Simulation summary

Within r²SCAN, Si3C (space group P3m1) (at 3 GPa) is found to have a lattice constant a of 3.378 Å, a lattice constant c of 17.50 Å, a density of 2.773 g/cm³, a mean distance to the nearest neighbour of 2.012 Å, a shortest distance from C to its first shell of neighbours of 1.901 Å and a longest distance from C to its first shell of neighbours of 2.028 Å.